Computed values

Task: estimate the TASK result for an O vacancy near the interface of SiO2 on the polar faces of Al0.25Ga0.75N (1.4 Å into the amorphous SiO2 from interface 1, the metal face, (0001), of Al0.25Ga0.75N against SiO2, at a site bonded to 1 Ga + 2 Si) (remark: one site in one model; a metastable level in HSE06; includes a wider rearrangement of the stack; the same calculation in HSE06 missed its lab check).
Answer: defect transition level (-1/-2) above EV of Al0.25Ga0.75N 2.56 eV